## gallium(III) phosphide (GaP) (space group F-43m), substitutional Al on the Ga site at the (111) intrinsic stacking fault, q = 0
r²SCAN (VASP) results
Q_Bader(Al), site nearest the fault plane: 2.1 e
minimum Al–P separation for the site nearest the fault plane: 2.365 Å
Al off-site displacement (site nearest the fault plane): 0.01 Å
Bader charge of Al far from the fault: 2.1 e
shortest nearest-neighbour distance d(Al–P) at a site remote from the fault: 2.363 Å
off-center displacement of Al far from the fault: 0.00 Å

## titanium diboride (TiB2) (space group P6/mmm), Al incorporated on the Ti sublattice
r2SCAN results
partial charge on aluminum from Bader analysis: 2.44 e
Al site moment, m(Al): 0.0 μ_B
V_rel: -0.7 Å3
minimum Al-B distance: 2.37 Å
minimum Al-Ti distance: 3.02 Å

## α-aluminum oxide (space group R-3c), defect pair of C incorporated on the O sublattice and a H interstitial, charge -1, atom: Al with 5 O at 1.87 to 2.09 Å and 1 C at 1.88 Å, 1.9 Å from the defect
r2SCAN results
net Bader charge on Al in the ground state: 2.46 e
change in Al Bader charge relative to the perfect crystal: -0.05 e

## niobium monocarbide (NbC) (space group Fm-3m), vacancy-mediated migration of Al, substituting for Nb, as a complex with a vacant Nb site
r2SCAN results
QTAIM charge of Al in the ground-state configuration: 2.47 e
m_Al, lowest-energy state: 0.0 μ_B
ground-state relaxation volume: -5.8 Å3
shortest Al-C distance in the lowest-energy state: 2.13 Å

## bare NiAl(110), surface Al atom (bonded to 6 Ni and 2 Al, and to N of the adsorbate; 0.4 Å above the adsorbate-free surface's top heavy atom) beside intact adsorbed Sn(NMe2)4, coverage 1.08 per nm²
r²SCAN on r²SCAN+rVV10 geometries results
remark: partly dissociated, with a bond stretched by over 18%
net Bader charge of the aluminum atom in the ground state: 1.82 e
Bader charge on Al in the core-hole state, including the charge of the hole: 0.53 e

## germanium (Ge) (space group Fd-3m), substitutional Al on the Ge site at the (111) intrinsic stacking fault, q = -1
r²SCAN (VASP) results
Q_Bader(Al), site nearest the fault plane: 1.8 e
minimum Al–Ge separation for the site nearest the fault plane: 2.456 Å
Al off-site displacement (site nearest the fault plane): 0.00 Å
Bader charge of Al far from the fault: 1.8 e
shortest nearest-neighbour distance d(Al–Ge) at a site remote from the fault: 2.451 Å
off-center displacement of Al far from the fault: 0.00 Å

## uncovered (111) face of aluminum, surface Al atom (bonded to 6 Al, and to C of the adsorbate; 0.6 Å above the adsorbate-free surface's top heavy atom) beside reacted InMe3 (split into C2H6In (on Al) and CH3 (on Al)), adsorption density 0.91 nm⁻²
r²SCAN on r²SCAN+rVV10 geometries results
remark: other products may be lower
net Bader charge of the aluminum atom in the ground state: 1.00 e
Bader charge on Al in the core-hole state, including the charge of the hole: -0.25 e

## Si(100)-(2×1), with one OH and one H on each dimer, and every OH on the same side of the row, Al atom (bonded to 3 C, and to O of the surface) of intact adsorbed AlEt3, coverage 0.85 per nm²
r²SCAN on r²SCAN+rVV10 geometries results
net Bader charge of the aluminum atom in the ground state: 2.30 e
Bader charge on Al in the core-hole state, including the charge of the hole: 2.37 e
extra electrons in the adsorbate's Bader volumes with the core hole relative to the ground state (overestimate of charge transfer): 0.14

## clean RuAl(110), surface Al atom (bonded to 6 Ru and 4 Al, and to Br of the adsorbate; 0.1 Å below the adsorbate-free surface's top heavy atom) beside reacted HBr (split into Br (on Al and Ru) and H (on Ru)), adsorption density 1.00 nm⁻²
r²SCAN on r²SCAN+rVV10 geometries results
remark: other products may be lower
net Bader charge of the aluminum atom in the ground state: 1.98 e
Bader charge on Al in the core-hole state, including the charge of the hole: 0.61 e

## InP (space group F-43m), Al on In's site at the antiphase boundary on (110), after sliding sideways from the ideal structure, charge 0
r2SCAN results
Q_Bader(Al), site nearest the fault plane: 1.96 e
shortest interatomic distance from Al at the site adjacent to the fault plane (closest site): 2.383 Å
Bader charge of Al far from the fault: 2.18 e
nearest-neighbor distance of Al far from the fault: 2.402 Å
ΔV_rel at a site remote from the fault plane: -11.9 Å3

## Al substituted at the Ta position in non-crystalline Ta4N, mean across local environments, one per site
r2SCAN results
remark: a learned potential made the glass
atoms-in-molecules (AIM) charge on Al: 0.89 e
Bader region volume of the Al atom: 10.7 Å3
magnetic moment of the aluminum atom, m(Al): 0.0 μ_B
separation of the aluminum atom from its closest neighbor: 2.12 Å

## bare AlN(10-10), surface Al atom (bonded to 3 N, and to Cl of the adsorbate; level with the adsorbate-free surface's top heavy atom) beside intact adsorbed MoO2Cl2, coverage 1.08 per nm²
r²SCAN on r²SCAN+rVV10 geometries results
remark: partly dissociated, with a bond stretched by over 18%; at best metastable, as a reacted form is lower
net Bader charge of the aluminum atom in the ground state: 2.41 e
Bader charge on Al in the core-hole state, including the charge of the hole: 2.66 e

## cobalt disilicide (CoSi2) (space group Fm-3m), vacancy-mediated migration of Al, substituting for Si, as a complex with a vacant Si site
r2SCAN results
remark: a structure wasn't relaxed in its final electronic state
net Bader charge of the Al atom in the transition state: 2.06 e
magnetic moment of Al at the transition state: 0.0 μ_B
relaxation volume ΔV_rel at the transition state: 1.8 Å3
minimum Al-Co distance at the transition state: 2.38 Å
minimum Al-Si distance at the transition state: 2.61 Å

## uncovered (111) face of rhodium, Al atom (bonded to C and Cl, and to 3 Rh of the surface) of intact adsorbed AlMe2Cl, adsorption density 1.01 nm⁻²
r²SCAN on r²SCAN+rVV10 geometries results
remark: partly dissociated, with a bond stretched by over 18%; at best metastable, as a reacted form is lower
net Bader charge of the aluminum atom in the ground state: 2.18 e
Bader charge on Al in the core-hole state, including the charge of the hole: 1.66 e
extra electrons in the adsorbate's Bader volumes with the core hole relative to the ground state (overestimate of charge transfer): 1.25

## α-cristobalite SiO2 (101) with silanol number α_OH = 4.9 nm⁻² (single silanols), Al atom (in CH5AlN; bonded to N and C, and to 2 O of the surface) of the adsorbed product of the step O-AlMe2* + NH3 → O-AlMe(NH2)* + CH4 (earlier: AlMe3 monomer binds at O-H and loses Me as CH4), adsorption density 0.61 nm⁻²
r²SCAN on r²SCAN+rVV10 geometries results
remark: the product may have lower forms
net Bader charge of the aluminum atom in the ground state: 2.41 e
Bader charge on Al in the core-hole state, including the charge of the hole: 2.72 e
extra electrons in the adsorbate's Bader volumes with the core hole relative to the ground state (overestimate of charge transfer): 0.25

## ordered Hf0.5Zr0.5O2 (space group Pc), defect pair of Al incorporated on the Hf sublattice and the O vacancy, polar orthorhombic phase, Hf and Zr in alternate (001) planes, charge -1, on the O site with 2 Hf at 2.13 to 2.25 Å and 2 Zr at 2.13 to 2.26 Å, atom: Al with 6 O at 1.90 to 2.15 Å, part of the defect
r2SCAN results
remark: the vacancy's electrons may be shared out unevenly
net Bader charge on Al in the ground state: 2.52 e

## amorphous Al2O3 layer between (001)-oriented TiN electrodes with an additional 5.2 oxygen atoms per square nanometre, Al atom (bonded to 4 O at 1.73 to 1.79 Å; 5.0 Å into the amorphous Al2O3 from the electrode's outer plane) in a stack
r2SCAN results
remark: one small model of the interface; the stack has a lower, rebuilt form
ground-state net Bader charge on the aluminum atom: 2.58 e
number of extra electrons on the core-ionised atom in bands within approximately 1 eV of the Fermi level: 0.00

## gaseous aluminium monochloride (AlCl), Al atom (bonded to Cl), molecule in isolation
r²SCAN on r²SCAN+rVV10 geometries results
net Bader charge of the aluminum atom in the ground state: 0.83 e
Bader charge on Al in the core-hole state, including the charge of the hole: 1.45 e

## HfO2(-111) (monoclinic, hydroxylated, 2.3 terminal OH nm⁻² + 2.3 bridging OH nm⁻²), Al atom (bonded to 3 C, and to O of the surface) of intact adsorbed AlEt3, adsorption density 0.76 nm⁻²
r²SCAN on r²SCAN+rVV10 geometries results
remark: a bond of the surface opens
net Bader charge of the aluminum atom in the ground state: 2.32 e
Bader charge on Al in the core-hole state, including the charge of the hole: 2.40 e
extra electrons in the adsorbate's Bader volumes with the core hole relative to the ground state (overestimate of charge transfer): 0.22

## single Al impurity atom in glassy SiO2 with 1 OH group to 6 Si, charge state +2, ground-state site in each structural model, averaged over models
r2SCAN results
remark: the glass is a bond-switching model
atoms-in-molecules (AIM) charge on Al: 2.13 e
total spin moment M_tot: 1 μ_B

## molybdenum monocarbide (MoC) (space group P-6m2), Al incorporated on the Mo sublattice
r2SCAN results
partial charge on aluminum from Bader analysis: 2.34 e
Al site moment, m(Al): 0.0 μ_B
V_rel: -0.4 Å3
minimum Al-C distance: 2.25 Å
minimum Al-Mo distance: 2.78 Å

## (0001)-oriented 4H-SiC with a single OH attached to every outermost silicon atom, Al atom (bonded to 3 Cl, and to 3 O of the surface) of intact adsorbed AlCl3, adsorption density 1.02 nm⁻²
r²SCAN on r²SCAN+rVV10 geometries results
remark: an idealized termination
net Bader charge of the aluminum atom in the ground state: 2.47 e
Bader charge on Al in the core-hole state, including the charge of the hole: 2.70 e
extra electrons in the adsorbate's Bader volumes with the core hole relative to the ground state (overestimate of charge transfer): 0.26

## β-Si3N4(0001) termination carrying 6.0 NH2 + 6.0 NH per nm², Al atom (in C2H11AlHfN3; bonded to 2 N and 2 C) of the adsorbed product of the step Hf-N-H* + AlMe3 → Hf-N-AlMe2* + CH4 (earlier: HfCl4 binds at N-H and loses Cl as HCl, then NH3 replaces the grafted group's Cl with NH2, releasing HCl (three times)), adsorption density 0.67 nm⁻²
r²SCAN on r²SCAN+rVV10 geometries results
remark: the product may have lower forms
net Bader charge of the aluminum atom in the ground state: 2.34 e
Bader charge on Al in the core-hole state, including the charge of the hole: 2.50 e
extra electrons in the adsorbate's Bader volumes with the core hole relative to the ground state (overestimate of charge transfer): 0.16

## boron arsenide (BAs) (space group F-43m), Al solute atom at an B lattice site, coherent TB on (111),, rotation-type twin, total supercell charge 0
r²SCAN (VASP) results
Q_Bader(Al), site nearest the fault plane: 2.1 e
minimum Al–As separation for the site nearest the fault plane: 2.304 Å
Al off-site displacement (site nearest the fault plane): 0.01 Å
Bader charge of Al far from the fault: 2.1 e
shortest nearest-neighbour distance d(Al–As) at a site remote from the fault: 2.302 Å
off-center displacement of Al far from the fault: 0.00 Å

## titanium mononitride (TiN) (space group Fm-3m), Al hopping between interstitial positions
r2SCAN results
net Bader charge of the Al atom in the transition state: 2.39 e
magnetic moment of Al at the transition state: 0.0 μ_B
relaxation volume ΔV_rel at the transition state: 20.5 Å3
minimum Al-N distance at the transition state: 1.75 Å
minimum Al-Ti distance at the transition state: 2.11 Å

## aluminum interstitial in amorphous TaC, initially placed in the largest voids and relaxed, averaged over sites
r2SCAN results
remark: a learned potential made the glass
q_Bader(Al) at the energy minimum: 1.87 e
Al Bader volume at the local minimum: 6.7 Å3
magnetic moment of Al at rest: 0.0 μ_B
distance from Al to its nearest neighbor at rest: 2.02 Å

## amorphous HfO2 sandwiched between Ti3AlC(001) electrodes, Al atom (bonded to 8 Ti at 2.65 to 2.92 Å; in the electrode's outer plane) in a stack
r2SCAN results
remark: one small model of the interface; the stack's own moments are left out
ground-state net Bader charge on the aluminum atom: -1.15 e

## zincblende aluminum arsenide, As vacancy, q = +1
r2SCAN results
remark: the vacancy's electrons may be shared out unevenly
average net Bader charge of 4 aluminum atoms at a distance of 2.4 Å from the defect centre: 1.56 e
average net Bader charge of 12 arsenic atoms at a distance of 4.0 Å from the defect centre: -1.97 e

## tantalum mononitride (TaN) (space group P-6m2), Al interstitial
r2SCAN results
partial charge on aluminum from Bader analysis: 1.54 e
Al site moment, m(Al): 0.0 μ_B
V_rel: 15.0 Å3
minimum Al-N distance: 1.80 Å

## aluminum interstitial in amorphous Ta3N5, charge state +3, averaged over cells
r2SCAN results
remark: a learned potential made the glass
Bader charge of Al in the initial-state minimum before the hop: 2.51 e
net spin moment at the initial site of the migration path: 0 μ_B
nearest-neighbour distance of Al in the initial state of migration: 1.90 Å
E_strain of the glass (initial state of migration): 3.66 eV

## aluminum interstitial in amorphous Zr2Al2O7, charge state +3, averaged over cells
r2SCAN results
remark: a learned potential made the glass
Bader charge on the aluminum (Al) atom at the migration transition state: 2.57 e
total magnetic moment at the transition state of migration: 0 μ_B
Al nearest-neighbor distance at the top of the migration barrier: 1.72 Å
distortion energy of the amorphous matrix at the saddle point for migration: 7.66 eV

## lone aluminum (Al) atom on free-standing pristine monolayer 1H-MoS2, lattice stretched 4% in both in-plane directions, at the site where it adsorbs
r²SCAN+rVV10 results
atoms-in-molecules (AIM) charge on Al: 1.02 e
shortest Al-S distance: 2.58 Å
shortest Al-Mo distance: 3.22 Å